We ran HSE03 on the (110) surface of NbP [I41md] (14.2 Å film) (remark: doubtful: the step to a band edge, which was taken from another method's bands, may not hold here) and found that its electron affinity (EA) is 3.74 eV. We ran vdW-DF-cx on a (10-10)-oriented slab of GaN (thickness ≈ 11 Å, In substituted for the outermost Ga) and found that its ionization potential is 4.72 eV. We ran DFT-LDA on TiMo(100) [Cmmm] (t_film = 7.9 Å) and found that its theoretical bandgap is 0.00 eV. When Al3PAs2(11-20) [P3m1] (t_film = 8.0 Å) is calculated with SevenNet-l3i5 (machine-learned potential), the surface energy σ is 0.73 J/m^2. When diamond cubic Si(111) [Fd-3m] (15.8 Å layer with hydrogen surface passivation) is calculated with RPBE, the electron affinity (EA) is 3.71 eV. We ran DFT (PBEsol) on Cu(Ag) in Ni2AgSn [R-3m] (25% Cu-doped, under +1.6% (111) epitaxial strain) and found that its N(E) within ~0.4 eV of E_F is 0.630 states/eV per atom. We ran DFT (PBE) on CuAu-type NaBi(110) (t_film = 9.6 Å) and found that its N(E) within ~0.2 eV of E_F is 0.462 states/eV per atom. When Bi2Sb2STe5 [Pm] is calculated with MACE-MPA-0+D3(BJ) (machine-learned potential), the V/N is 31.7 Å3/atom. When a (10-10)-oriented slab of NiTe (thickness ≈ 14 Å, Se substituted for the outermost Te) is calculated with DFT (PBEsol), the theoretical bandgap is 0.00 eV. We ran DFT-LDA on LuScSbBi(11-20) [R3m] (t_film = 8.6 Å) and found that its N(E) within ~0.2 eV of E_F is 0.305 states/eV per atom. When CdZn4S5 [R3m] is calculated with PET-OMAD-S+D3(BJ) (machine-learned potential), the arithmetic mean of the Voigt and Reuss shear moduli is 28.56 GPa, the modulus of elasticity (Hill average) is 76.25 GPa, the elastic tensor component C11 is 115.2 GPa, the elastic tensor component C12 is 60.77 GPa, the elastic tensor component C13 is 49.47 GPa and the elastic tensor component C33 is 144.4 GPa. When B(C) (next to 4 Si) in HfSi4C5 [I-4] (1 out of 20) is calculated with r2SCAN meta-GGA, the a-axis length is 7.091 Å, the lattice constant c is 4.555 Å, the mean dopant-site bond length (CN = 4) is 2.019 Å and the relative change in volume per atom is 1.134 %.